compound; space group; theory; result
YbPtAs; P6_3/mmc; r2SCAN meta-GGA; "number of electrons in occupied 5d states per Yb atom 1.8; number of electrons in occupied 4f states per Yb atom 13.6; occupied Yb 4f band center relative to the Fermi level -0.73 eV; number of electrons in occupied 5d states per Pt atom 9.0; occupied Pt 5d band center relative to the Fermi level -3.47 eV; number of electrons in occupied 4s states per As atom 1.4"
Zr5ZnSb2; I4/mcm; r2SCAN meta-GGA; "number of electrons in occupied 5p states per Sb atom 3.6; occupied Sb 5p band center relative to the Fermi level -3.57 eV"